amorphous SiO2 surface bearing 4.1 OH groups per nm², reaction O-H* + Hf(OtBu)4 → O-Hf(OtBu)3* + tBuOH (Hf(OtBu)4 = tetrakis(tert-butoxo)hafnium) at a full inhibitor layer of acetic acid (bound by AcOH + OH* → C2H3O2* + H2O; 3.4 per nm²), less one molecule per cell,, 1.45 nm² periodic slab, gas held at 10 Pa by transition-state theory on optB88-vdW//r2SCAN+rVV10 (remark: not checked against measurements; an unconfirmed saddle; one patch of a glass that a learned potential made; the slab has a lower form; with estimated vibrations) → activation energy for reaction out of the adsorbed state from the Arrhenius equation at 250 °C 0.20 eV, log10 of the rate constant from the adsorbed state in s⁻¹ at 250 °C 11.1, common logarithm of the rate coefficient for the reverse process (per second) at 250 °C 7.8, log10 of the fraction of impinging molecules that react at 250 °C 0.0